Simulation summary

Task: estimate the r²SCAN+rVV10 result for Br2S2Ta (space group P-1).
Answer: calculated band gap 1.7 eV

Task: estimate the DFT (r2SCAN) result for MgZr3C2 (space group P63/mmc).
Answer: formation energy -0.7 eV per atom